According to LAK on r2SCAN geometries, an O atom (bonded to 1 Ga and 2 Zn; 3.65 Å from the defect) at an O vacancy holding one H (charge +1; as H on metal; the missing O was bonded to 1 In and 2 Ga; nearest metals Ga at 1.8 Å, Ga at 1.8 Å, In at 2.2 Å, Zn at 3.4 Å and In at 3.4 Å) in low-density non-crystalline InGaZnO4 (mass density 5.53 g/cm³) (remark: such values missed their lab check; a learned potential made the glass) has a ¹⁷O quadrupolar coupling constant C_Q of 4.24 MHz.